DFT results

HSEsol run on Be3 Cu1 Ga1 O5 (R3m, No. 160) finished: calculated band gap = 3.67 eV
G0W0 with spin-orbit coupling run on As1 Sr1 (P-62m, No. 189) finished: calculated band gap = 1.11 eV
PBE0 run on Cd3 O16 Zn13 (Pmm2, No. 25) finished: calculated band gap = 2.53 eV
DD-RSH-CAM with spin-orbit coupling run on LiCdBSe3 (Cc) finished: calculated band gap = 3.56 eV
DFT (r2SCAN) run on Ga1 La1 O6 Sn1 Sr1 (Pc, No. 7) finished: calculated band gap = 3.39 eV
hybrid DFT (HSE06) run on In1 N1 S1 Zn1 (R3m, No. 160) finished: calculated band gap = 1.01 eV
HSE06+D3 run on B2O3 (P212121) finished: calculated band gap = 6.94 eV; vs lab value: B2O3 (amorphous): optical gap 7.2 eV
DFT (r2SCAN) run on Au1 In11 Rb8 (R-3c, No. 167) finished: calculated band gap = 0.82 eV
hybrid DFT (HSE06) run on In7Ge2P7 (R3m) finished: calculated band gap = 0.23 eV
hybrid DFT (HSE06) run on Ga4 Ge1 In4 Si1 Te8 (P-4, No. 81) finished: calculated band gap = 1.63 eV
r²SCAN+U run on Al1 O4 V1 (Cmcm, No. 63) finished: calculated band gap = 3.57 eV
hybrid DFT (HSE06) run on Ba1 Dy2 O12 Pb3 Ta2 (R3, No. 146) (remark: 4f levels left out) finished: calculated band gap = 4.29 eV
hybrid DFT (HSE06) run on montroydite (HgO) finished: calculated band gap = 2.47 eV; vs lab value: band gap 2.2 eV
r²SCAN+rVV10 run on PF3 (Cm), no spin finished: calculated band gap = 6.20 eV
QSGW run on As4 Hg1 Si2 Zn1 (I-4, No. 82) finished: calculated band gap = 1.85 eV
hybrid DFT (HSE06) run on As1 Sb1 Se3 (C2, No. 5) finished: calculated band gap = 1.19 eV